DFT results

According to MACE-MPA-0 (machine-learned potential), the (001) surface of BaNiGe [Cmce] (15.4 Å film) has a surface energy of 0.85 J/m2.
According to PBEsol, CsNa$_2$Bi [No. 164] has a bulk modulus of 12 GPa.
According to HSE06, BaYAgTe3 [Cmcm] has a calculated band gap of 1.43 eV.
At the r2SCAN level, the Hf$_\text{Sc}$ defect (next to 6 S) in ordered ScSe$_{0.25}$S$_{0.75}$ [No. 221] (1-in-16 replacement) (remark: doubtful) shows a substitution energy of 1.65 eV.
According to PBEsol, a neutral vanadium antisite on the Zn site in VZn$_3$Ga$_3$ [No. 166] (28 atoms per supercell) has a density of states within about 0.4 eV of the Fermi level of 0.350 states/eV per atom, a spin polarisation near the Fermi level of -0.20 % and a largest spin moment on one atom of 0.221 μB.
At the HSE06 level, the (100) surface of TeSO4 [Ima2] (9.9 Å film) shows a mean distance to the nearest neighbour of 1.639 Å, a distance between the film's outermost nuclei of 8.513 Å and a shortest distance between two atoms of 1.450 Å.
At the MS-PBEl level, the Lu$_\text{Ti}$ defect in C11b Ti$_2$Pd (1-in-18 replacement) shows a density of states within about 0.4 eV of the Fermi level of 0.731 states/eV per atom.
According to r2SCAN, Mo substituting for In in In2Ge2O7 [I41/amd] (1 in 8) has a net spin moment of the cell of 3.003 μB and a largest spin moment on one atom of 2.542 μB.
At the PET-MAD-S 1.6+D3(BJ) (machine-learned potential) level, the I$_\text{Se}$ defect (3-fold site) in antimonselite (antimony triselenide) (1-in-24 replacement) shows a substitution energy of -0.09 eV.
According to HSE12, KCN [Cc] has a calculated smallest direct gap of 7.738 eV.
At the HSEsol level, the neutral P$_\text{i}$ defect in In$_4$Al$_2$NP$_5$ [No. 6] (24 atoms per supercell) shows a calculated widest gap near the Fermi level of 0.592 eV, a calculated gap between filled and empty levels of 0.592 eV, a net spin moment of the cell of 1 μB and a largest spin moment on one atom of 0.153 μB.
At the HSE06 level, the (100) surface of MgCd2SSe2 [Cmc21] (6.3 Å film) shows a surface energy of 0.35 J/m2.
At the PBEsol+DMFT level, a neutral Ta vacancy (next to 8 Nb and 6 Ta) in Ta5Nb4Pd [P4/mmm] (40-atom cell) shows a largest lasting moment of a d shell in the paramagnet of 0.128 μB and a largest instantaneous moment of a d shell of 1.747 μB.
At the r2SCAN level, iron tetrachloride [No. 65] shows a largest spin moment on one atom of 3.373 μB.
At the r2SCAN level, TlGeVCl6 [P312] shows a largest spin moment on one atom of 1.872 μB.
According to PBEsol, NbCrN(1 0 1) surface [No. 129] (thickness t = 11.1 Å) has a surface energy of 3.63 J/m2.
At the MACE-MPA-0 (machine-learned potential) level, the (110) surface of ZrMoO4 [I41/amd] (3.5 Å film) shows a surface energy of 0.87 J/m2.
At the r2SCAN+rVV10 level, MnRh$_2$Ga [No. 225] shows a density of states within about 0.2 eV of the Fermi level of 0.607 states/eV per atom, a mean Fermi velocity of 3.034 10⁵ m/s, a spin polarisation near the Fermi level of 66.34 % and a largest spin moment on one atom of 3.820 μB.
According to r2SCAN+SOC, Pd substituting for Pt in SrPt2GaAl [I-4m2] (1 in 10) has a density of states within about 0.4 eV of the Fermi level of 0.433 states/eV per atom.
According to r2SCAN, the Cd$_\text{Al}$ defect in In$_3$GaAl$_2$N$_6$ [No. 5] (1-in-8 replacement) has a substitution energy of 5.57 eV.
According to HSE06, Y$_4$Al$_2$O [No. 139] has a calculated band gap of 0.00 eV.
At the HSE06 level, Nb$_2$IrPd [No. 123] shows a density of states within about 0.2 eV of the Fermi level of 0.626 states/eV per atom and a mean Fermi velocity of 6.080 10⁵ m/s.
According to LAK, Pt substituting for Pd in Pd [Fm-3m] (1 in 27) (remark: doubtful: it includes the strain energy of another functional's geometry) has a substitution energy of -0.11 eV.
According to PBEsol, Hg substituting for In in a sheet of InSbO3 (1 in 6) has a substitution energy of 4.49 eV.
According to r2SCAN, the Be$_\text{Fe}$ defect in iron(III) oxide [No. 167] (doped with 12.5% beryllium) has a density of states within about 0.4 eV of the Fermi level of 0.285 states/eV per atom, a spin polarisation near the Fermi level of -81.98 %, a net spin moment of the cell of 28 μB and a largest spin moment on one atom of 4.128 μB.
At the PBEsol level, a (0001) slab of MnIr$_2$Al$_4$ (around 13 Å in thickness, indices relative to the ordered structure's axes, outermost Al exchanged for Ga) shows a work function of 4.49 eV.
According to PBEsol, the (100) surface of NbNi2Al5 [I4/mmm] (5.9 Å film) has a surface energy of 1.92 J/m2.
At the PBEsol level, ZrRhAs(1 1 0) surface [No. 216] (thickness t = 10.7 Å) shows a calculated band gap of 0.00 eV.
According to r2SCAN+D3(BJ), zirconium(IV) sulfide [No. 36] has a lattice constant a of 3.675 Å, a lattice constant b of 6.362 Å, a lattice constant c of 11.81 Å, a density of 3.737 g/cm³, a mean distance to the nearest neighbour of 2.563 Å and a mean distance from S to its 3 nearest neighbours of 2.563 Å. Experiment gives ZrS2 (phase not stated) a density of 3.87 g/cm³ (hexagonal).
At the r2SCAN level, W$_2$Al$_5$ [No. 127] shows a lattice constant a of 9.134 Å and a lattice constant c of 2.722 Å.
According to LDA, AuAg$_{15}$In$_4$ [No. 123] has a density of states within about 0.4 eV of the Fermi level of 0.307 states/eV per atom.
According to HSE06, Heusler HfPd$_2$Sn(1 1 0) surface (thickness t = 9.2 Å) has a calculated band gap of 0.00 eV.